{"formula": "InGaS2Se", "sg": "Cmc2_1, No. 36", "case": "2D form, 1 layer", "xc": "HSEsol", "theoretical energy band gap [eV]": 2.9}
{"formula": "Cr3Pd2", "case": "(110) surface slab, about 8 Å thick, with V for the outermost Cr", "xc": "HSE06 hybrid DFT", "theoretical energy band gap [eV]": 0.0}